- monoclinic Cd3(TeO3)2Cl2 (space group No. 12): r²SCAN+rVV10 shifted to the HSE06 gap refractive index at 589 nm (along b) 1.96, refractive index at 589 nm (nearly perpendicular to the ab plane) 1.97, refractive index at 589 nm (at 3° from a) 2.07